According to DD-r2SCANH with spin-orbit coupling, BaCdO2 (Pnma) has a calculated bandgap of 3.00 eV.
According to BEEF-vdW, on RPBE's structures, the stannite-type CdCu2GeTe4 (001) surface (remark: relaxed again to a volume 9% larger than its try's) has an energy of adsorption E_ad of hydrogen at the BEEF-vdW level of 0.96 eV.
At the DFT-r2SCAN level, CHf6N2 (C2/m) shows a crystallographic density D_x of 12.95 g/cm3, an energy relative to the most stable decomposition products of 67 meV per atom, a cohesive energy (E_coh) of 7.26 eV/atom and a N(E_F) of 0.46 per eV per atom.
At the r2SCANh level, K4(CO3)2·3H2O (C2/c) shows a formation enthalpy of -1.56 eV/atom.
At the DFT-r2SCAN level, As2MgZn2 (P-3m1) shows a bulk modulus of 70 GPa.
According to DFT-r2SCAN, the Ag2CuS4Sb (101) surface (I-42m) has a surface energy per unit area of 0.32 J/m2.
At the DFT-r2SCAN level, chalcopyrite magnesium germanium arsenide shows a V/N of 24.7 Å^3/atom.
According to r2SCAN+rVV10, AsCuGa2Te2 (Cm) has a formation enthalpy of -0.32 eV/atom.
According to DFT-r2SCAN, Co2MnNi8 (C2/m) has a shear modulus of 101 GPa and a Young modulus of 260 GPa.
According to DFT-r2SCAN, Y4C7 (P21/c) has a magnetic moment of 0.00 μB/atom.
According to DFT-r2SCAN, a neutral missing N atom (v_N) in N4Ti2Zr (Pnma) (N-rich limit) has a formation energy of 0.49 eV.
At the DFT-r2SCAN level, the CuF4Pd (001) surface (P21/c) shows a ΔE_OOH* (r2SCAN) of 4.32 eV.
According to DFT-r2SCAN, NiPd4 (I4/mmm) has a formation enthalpy of -0.02 eV/atom.
At the DFT-r2SCAN level, CsGd2Ag3Te5 (Cmcm) shows a formation enthalpy of -1.05 eV/atom.
At the DFT-r2SCAN level, Cu2GeS2Te2Zn (Pmn21) shows a crystallographic density D_x of 5.36 g/cm3, an energy relative to the most stable decomposition products of 53 meV per atom and a cohesive energy (E_coh) of 3.31 eV/atom.
At the DFT-r2SCAN level, NiRh3Cd2 (R-3m) (remark: −2.51 eV and −2.04 eV on other faces) shows a ΔE_CO* (r2SCAN) of -2.206 eV.